DFT results

Calculations on C on Al's site next to Y on Al's site in α-Al2O3 in R-3c (charge +2, spin 1/2, about C1 symmetry, nucleus: Al with 5 O at 1.80 to 1.95 Å, 1.85 Å from the atom with the most spin) with r2SCAN on HSE06 geometries (remark: the isotropic part lacks core polarization) yield an isotropic ²⁷Al hyperfine coupling a of -15.7 MHz and an axial ²⁷Al hyperfine coupling b (A∥ = a + 2b) of 0.70 MHz.
Calculations on the carbon–beryllium complex (CN–BeAl) in w-AlN (charge -1, spin 1/2, about C3v symmetry, nucleus: Al with 4 N at 1.88 to 1.90 Å, 4.32 Å from the atom with the most spin, mean of 6 alike) with PBEsol on HSE06 geometries (remark: the isotropic part lacks core polarization) yield an isotropic ²⁷Al hyperfine coupling a of 1.43 MHz and an axial ²⁷Al hyperfine coupling b (A∥ = a + 2b) of 0.39 MHz.